Crystal	Symmetry	Theory	Remark	Enthalpy of formation [eV per atom]
ordered Cs0.5Rb0.25K0.25H	Cmmm	PET-OMat-S (machine-learned potential)	-	-0.17
In2K	Imma	r2SCAN	-	-0.27
AuCaCu	Imm2	LAK	doubtful: it includes the strain energy of another functional's geometry	-0.48
Ge3P4	Fd-3m	r2SCAN	doubtful	0.27
CNRuTi3	Imm2	HSE06	doubtful: it includes the strain energy of another functional's geometry	-0.83
Mg2Ti3	R-3m	r2SCAN	-	0.21
LaNaTe2	R-3m	r2SCAN+D3(BJ)	-	-1.67
AlAu2Pd2	I4/mmm	BEEF-vdW	-	-0.48
BaIrRhSi2	I-4m2	HSE06	doubtful: it includes the strain energy of another functional's geometry	-0.98
O2P2Se	I4/mmm	r2SCAN	-	-0.14
CdSnAsBi	I212121	PET-MAD-S 1.6 (machine-learned potential)	-	-0.05
Br4InKRb2	P2/m	HSE06	-	-1.63
Hf2SSb	R3m	PBEsol	-	-0.96
Ti2TaGe	Fm-3m	HSE06	doubtful: it includes the strain energy of another functional's geometry	-0.27
AlHfNiRu	F-43m	LDA	-	-0.67
Ga2HgSe2	R-3m	MS2	doubtful: it includes the strain energy of another functional's geometry	-0.39
InSSb3Se3Te2	Cm	r2SCAN-L	doubtful: it includes the strain energy of another functional's geometry	-0.30
Pb3S4Sb2Te2	R-3m	LDA	-	-0.43
HgInNiRh	F-43m	r2SCAN	-	-0.06
AgCu4Pt4Ti	Pmmm	HSE06	-	-0.41
ordered In0.25Ga0.75P0.25Sb0.75	P3m1	PET-OMAD-S (machine-learned potential)	-	-0.09
N4Nb3Zr	I4/mmm	LDA	doubtful: it includes the strain energy of another functional's geometry	-1.59
AgAuCd2Ga2Te6	P1	MACE-MPA-0 (machine-learned potential)	-	-0.34
ordered Zn0.4Cd0.6Te	I-4m2	r2SCAN	-	-0.55